DFT results

## reaction Ni(CH2CHCH)* → Ni* + CH2CHCH* on Ni-terminated δ-Ni2Si(100) (axes b < a < c)
harmonic transition-state theory on RPBE//rev-vdW-DF2 results
remark: the saddle has no imaginary mode on a rigid slab
log10 k$_{fwd}$ (s⁻¹) at 200 °C: 9.0
log10 k$_{fwd}$ (s⁻¹) at 300 °C: 9.7
log10 k$_{fwd}$ (s⁻¹) at 400 °C: 10.2
300 °C reverse rate constant per site at unit coverages, log10(k/s⁻¹): 10.5

## SiCl$_{4}$ adsorbed at the fluorinated (0001) face of α-Al$_{2}$O$_{3}$, 15.3 bridging F per square nanometre, molecular adsorption, coverage 0.73 nm⁻²
r2SCAN+rVV10 results
E$_{def}$,surf: 0.00 eV
adsorbate distortion energy: 0.00 eV
adsorbate-surface interaction energy E$_{int}$ at the adsorbed geometry: -0.33 eV
non-local dispersion part of the adsorption energy: -0.26 eV
ΔZPE_ads: 0.01 eV
highest harmonic ν̃ of the adsorbate: 614 cm^-1

## a-HfO$_{2}$ with an OH site density of 6.7 sites/nm², reaction O-H* + Si(nPr)(OMe)3 → O-Si(nPr)(OMe)2* + MeOH (Si(nPr)(OMe)3 = trimethoxy(propyl)silane), surface cell area 1.19 nm², p = 10 Pa
transition-state theory on HSE06-D3(BJ)//r2SCAN+rVV10 results
remark: r2SCAN+rVV10 missed its lab check on sticking probabilities; one patch of a glass that a learned potential made
Arrhenius activation energy of the reaction from the adsorbed state at 250 °C: 0.72 eV
log10(k/s⁻¹) from the adsorbed state at 250 °C: 3.9
log10 of the reaction probability per surface collision at 250 °C: -2.2

## O-transfer step from adsorbed CH$_{3}$CO to the Ir(211) surface, CH$_{3}$CO* → CH$_{3}$C* + O*
rev-vdW-DF2 results
remark: not checked against measurements
reaction energy at infinite separation of the adsorbed species: -0.32 eV

## Si(111), with one CH3 on each top Si atom, recoil ejection of Si(CH3) from the surface, surface-normal impulse toward the vacuum on all of Si(CH$_{3}$), linked to the slab by 3 Si–Si bonds, its Si located 2.30 Å below the uppermost atom, 1.15 nm² cell at 0 K
r2SCAN+rVV10 on r2SCAN geometries results
remark: the same calculation in r2SCAN missed its lab check on differences between elements' cohesive energies
rigid separation energy of neutral Si(CH$_{3}$) from the surface (no atoms relaxed): 6.95 eV

## 2H-WSe$_{2}$ (space group P6$_{3}$/mmc), Sc-on-W substitution, growth conditions chosen to minimise the dopant's formation energy, chemical potentials of -4.95 eV (Sc) and -1.83 eV (W) referenced to the elements
r2SCAN+rVV10 with HSE06 band edges results
remark: the defect may not keep this charge in a larger cell; not checked against measurements
defect formation energy of the +1 charge state for E$_{F}$ at the valence band edge: 2.70 eV

## isolated neutral Mn–Zn atom pair, different orbitals for different spins, lowest state found
scalar-relativistic Hartree-Fock results
remark: unlike r2SCAN's
number of spin-up minus spin-down electrons with the atoms 0.4 Å apart: 3
number of spin-up minus spin-down electrons with the atoms 1.2 Å apart: 7
number of spin-up minus spin-down electrons with the atoms 1.3 Å apart: 7
number of spin-up minus spin-down electrons with the atoms 1.4 Å apart: 7
number of spin-up minus spin-down electrons with the atoms 1.5 Å apart: 7
number of spin-up minus spin-down electrons with the atoms 1.6 Å apart: 7

## Sn-O bond breaking by H$_{2}$SO$_{4}$(aq) in SnO$_{2}$ modeled as a Sn(OH)$_{3}$-OSn(OH)$_{3}$ cluster, 3 additional explicit water molecules, 1 M preassociated etchant, incoming ligand binds to the metal first
PBE0-D3(BJ)/SMD//B3LYP-D4 results
remark: this method missed its lab check; the change with temperature is unreliable; the metal has fewer neighbors than in many solids, so may react far more easily than its film; the metal may hold too few waters; ωB97M-V's barriers on metals are below measured ones; forms with a further bridge, which can be much lower, were left out
log₁₀(k$_{TST}$/s⁻¹) per bond (80 °C, [preassociated etchant] = 1 M): 5.8
log₁₀(k$_{TST}$/s⁻¹) per bond (160 °C, [preassociated etchant] = 1 M): 7.2

## gas-phase dissociative ionization e⁻ + Si(O)Me → SiO⁺ + CH3 + 2 e⁻
CCSD(T)//ωB97X-D3(BJ) results
remark: not checked against measurements
0 K thermochemical threshold energy: 12.43 eV

## otherwise H-saturated Si(001)(2×1), reaction Si2H5* + H* → SiH2* + SiH4(g) (elimination from an adsorbed fragment; the group's SiH3 leaves with the other site's H) at neighbouring atoms of two dimers in one row (Ge-Si2H5 and Ge-H), 2.36 nm² supercell
RPBE//r2SCAN+rVV10 results
remark: not checked against measurements
reaction barrier: 2.40 eV
energy barrier of the reverse surface reaction, from adsorbed products: 1.48 eV

## amorphous InGaZnO4 (cooled at 3 K/ps), In atom (bonded to 5 O at 2.09 to 2.23 Å), defect-free, quenched sample 1
r2SCAN meta-GGA results
remark: such values missed their lab check, which had only other elements; a learned potential made the glass
¹¹⁵In quadrupolar coupling constant C_Q: 372 MHz
asymmetry η$_{Q}$ of the quadrupole coupling tensor: 0.19

## missing O atom with H added, near the boundary of amorphous HfO$_{2}$ on amorphous In$_{3}$GaZn$_{2}$O$_{8}$, depth in a-In$_{3}$GaZn$_{2}$O$_{8}$ = 0.5 Å, relative to interface 2
r2SCAN meta-GGA results
remark: one site in one model; the defect moves or rebonds away from this site; a lower structure may be missing; the passivant doesn't stay bonded at the defect; includes a wider rearrangement of the stack; not checked against measurements
passivation reaction energy referenced to H$_{2}$ molecules, with the Fermi level at mid-gap of amorphous In$_{3}$GaZn$_{2}$O$_{8}$ (negative = exothermic): -1.05 eV

## wurtzite GaN (space group P63mc), Al on Ga's site next to a vacancy of Ga, charge 0, spin 3/2, about Cs symmetry, nucleus: Ga with 4 N at 1.92 to 1.96 Å, 1.92 Å from the atom with the most spin, mean of 2 alike, the higher in isotropic coupling's size of 2 such
PBEsol on HSE06 geometries results
⁶⁹Ga nuclear quadrupole coupling eQV_zz/h: 8.83 MHz
local spin population from Voronoi analysis: 0.000 electrons

## SiH$_{3}$Cl/Co(0001), clean surface, coverage 1.19 per nm², reacted: split into SiH2Cl (on Co) and H (on Co), 1 Si-H bond opened
r2SCAN+rVV10 results
d$_{min}$(Si_ads-Co_surf): 2.21 Å
d$_{min}$(H_ads-Co_surf): 1.60 Å

## Mo_W in a-W$_{2}$C, average over sites
r2SCAN meta-GGA results
remark: not checked against measurements; a learned potential made the glass; sites were chosen for an easy hop of the host's atom
energy gained on bringing a W vacancy from far away to a neighbouring site: 0.02 eV
barrier to jump into a neighbouring W vacancy: 0.75 eV
activation energy of the vacancy hop relative to that of W itself (difference in barriers minus vacancy binding): -0.11 eV

## pristine monoclinic ZrO$_{2}$($\bar{1}$11) slab after adding 5.3 HBr per nm² as adsorbate, removal of one surface atom as H2O(g), 1.33 nm² supercell
RPBE//r2SCAN+rVV10 results
remark: not checked against measurements; a rebuilt layer, which a real surface needn't reach; an upper bound
E$_{rem}$, lowest value among the sites found, any ligands sourced from the surface: 0.66 eV

## Pt adatom defect on a suspended 1T-HfS$_{2}$ monolayer
r2SCAN+rVV10 with spin–orbit coupling results
remark: such values missed their lab check
charge-state transition level (2+/+) referenced to the VBM: -0.35 eV
charge-state transition level (2+/+) under the CBM: 1.91 eV
(+2/+1) charge transition level relative to the vacuum level: -6.99 eV
charge-state transition level (+/0) referenced to the VBM: 0.05 eV
charge-state transition level (+/0) under the CBM: 1.51 eV
(+1/0) charge transition level relative to the vacuum level: -6.59 eV

## Rh_W in a-W$_{64}$B$_{20}$N$_{16}$, average over sites
RPBE on r2SCAN geometries results
remark: not checked against measurements; a learned potential made the glass; sites were chosen for an easy hop of the host's atom
energy gained on bringing a W vacancy from far away to a neighbouring site: 0.14 eV
barrier to jump into a neighbouring W vacancy: 0.59 eV
activation energy of the vacancy hop relative to that of W itself (difference in barriers minus vacancy binding): -0.30 eV

## Si_3≡Si• near SiO$_{2}$ on Si$_{0.75}$Ge$_{0.25}$(001) strained to the Si lattice, 0.8 Å into the Si0.75Ge0.25 from interface 2, total charge 0, reaction: Si• + H2 → Si-H + H
r2SCAN meta-GGA results
remark: one path at one site in one model; the released atom ends up bonded, not free; an end point may not be fully relaxed; the same calculation in HSE06 missed its lab check
E$_{a}$,fwd: 1.08 eV

## In-Ga-Zn oxide (amorphous, 5:1:3 metal atomic ratio), O atom (bonded to 3 In and 1 Zn; 3.50 Å from the defect) at an O vacancy holding two H (charge 0; as two H on metals; the missing O was bonded to 2 In and 1 Zn; nearest metals In at 2.1 Å, In at 2.1 Å, Zn at 2.2 Å, In at 3.2 Å and Zn at 3.2 Å)
r2SCAN meta-GGA results
remark: not checked against measurements; a learned potential made the glass; with the core hole its sign may differ
initial-state O 1s core-level binding energy shift relative to the O average in the defect-free film: -0.15 eV
O 1s binding energy shift in the initial-state approximation, relative to the same atom without the defect: -0.09 eV

## ZrCl$_{4}$ on amorphous SiO$_{2}$ with fluorine at 4.1 per nm², molecular adsorption, coverage 0.69 nm⁻²
r2SCAN+rVV10 results
remark: one small patch, and a learned potential made the glass; the surface is metastable, as it has a lower form
Bader charge on the adsorbate (net, positive for electron loss): 0.04 e
ΔE$_{vac}$ on adsorption: 0.08 eV

## isolated Hf atom on defective free-standing ML 1H-WSe$_{2}$ (one V_Se, upper Se sublayer), as adsorbed, incident from above
r2SCAN+rVV10 results
remark: this method missed its lab check
height above the mid-plane of the sheet: 1.96 Å

## beta-Ga$_{2}$O$_{3}$ (space group C2/m), Mn-on-Ga substitution, charge +1, spin 3/2, on the Ga site with 6 O at a mean 2.00 Å, about Cs symmetry, nucleus: Ga with 6 O at 1.92 to 2.13 Å, 3.06 Å from the atom with the most spin, mean of 2 alike
r2SCAN on HSE06 geometries results
⁶⁹Ga nuclear quadrupole coupling eQV_zz/h: 15.3 MHz
local spin population from Voronoi analysis: 0.005 electrons

## low-density a-SiO$_{2}$ with one extra Zn atom, charge +1 e, most stable site in each amorphous cell, cell-averaged
r2SCAN meta-GGA results
remark: this method missed its lab check; the glass is a bond-switching model
NN distance around Zn: 2.21 Å

## c-Ge (Fd-3m) at a substitutional Bi doping level of 3.4×10²⁰ cm⁻³ (atomic fraction 0.781%), neutral dopants in a periodic supercell, undoped r2SCAN lattice parameters, without SOC, CBM taken at L
HSE06 on r2SCAN geometries results
remark: this method missed its lab check; the band edge that is followed isn't the host's outermost in this method
computed ΔE$_{g}$ (undoped host, same electron density, jellium background): -0.015 eV

## NH$_{2}$ adlayer on the Rh(211) surface, supercell area of 1.07 nm²
rev-vdW-DF2 results
remark: the surface itself rearranges
work function at an adsorbate density of 15.0 nm⁻²: 3.30 eV
Bader net charge per adsorbed species (mean) at 15.0/nm²: -0.30 e

## tetragonal perovskite BaTiO$_{3}$, Sn-on-Ti substitution, chemical potentials referenced to the elemental phases
HSE06 hybrid DFT results
remark: the perfect host is probably unstable at 0 K; a hybrid suits this metal reservoir poorly; not checked against measurements
energy of defect formation with the Fermi level at the gap centre: 4.93 eV
lowest-formation-energy charge state at midgap: 0.00 e
defect formation energy of the 0 charge state for E$_{F}$ at the valence band edge: 4.93 eV

## pristine Mo(110), inhibitor layer of 1,3-diisopropylimidazol-2-ylidene (bound by IiPr → C9H15N2* + ½ H2), surface cell area 1.54 nm²
r2SCAN+rVV10 results
remark: this method missed its lab check on layers' densities and losses
saturation coverage θ$_{sat}$ (filled until no sites remain or further molecules gain over 2.0 eV less than the first): 2.0 molecules per nm²

## reaction of SiBr$_{4}$ with HCOOH to form SiBr$_{3}$OCHO and HBr in the gas phase
transition-state theory with Eckart tunneling on CCSD(T)//ωB97X-D3(BJ) results
remark: the same calculation in ωB97M-V missed its lab check on rates; part of the path wasn't followed, so the barrier may be higher; its basis overbinds saddles with such heavy atoms, so the barrier is probably too low
log₁₀ of the rate coefficient in cm³ molecule⁻¹ s⁻¹ at 100 °C in the high-pressure limit: -26.4
log₁₀ of the rate coefficient in cm³ molecule⁻¹ s⁻¹ at 200 °C in the high-pressure limit: -23.9
log₁₀ of the rate coefficient in cm³ molecule⁻¹ s⁻¹ at 300 °C in the high-pressure limit: -22.3
log₁₀ of the rate coefficient in cm³ molecule⁻¹ s⁻¹ at 400 °C in the high-pressure limit: -21.1

## CrB-type ScSi (space group Cmcm), r²SCAN meta-GGA geometry, axes labelled b, a, c from longest to shortest
LAK results
areal ballistic conductance for transport normal to the (111) plane: 0.610 ×10¹⁵ S/m²

## pristine W(110), reaction WCl5 → WCl4* + Cl* at a full inhibitor layer of (dimethylamino)trimethylsilane (bound by SiMe3(NMe2) → SiC5H14N* + ½ H2; 2.0 per nm²), less one molecule per cell,, surface cell area 1.48 nm², p = 10 Pa
transition-state theory on optB88-vdW//r2SCAN+rVV10 results
remark: not checked against measurements; from a constrained structure, not a true saddle; other bonds change too; the product can fall back, so it assumes a further step that takes 1 s; with estimated vibrations
log10 of the net rate per site in s⁻¹ at 250 °C, ignoring competing reactions: 4.0
log10 of the net rate per site in s⁻¹ at 400 °C, ignoring competing reactions: 3.4
log10 of the net rate per site in s⁻¹ at 550 °C, ignoring competing reactions: 2.9

## Pd2Si (space group P-62m), N migration by the interstitial mechanism, in the fastest direction, along [001], under 1 bar of N2, as if the solution stayed dilute and no compound formed
r2SCAN+rVV10 + harmonic transition-state theory on rescaled r2SCAN geometries and vibrations results
remark: not checked against measurements; one saddle of the network is mostly a move of host atoms, with an assumed prefactor
log10 permeability in atoms/(m·s) at 100 °C: -22.9
log10 permeability in atoms/(m·s) at 400 °C: -4.8
log10 permeability in atoms/(m·s) at 800 °C: 3.6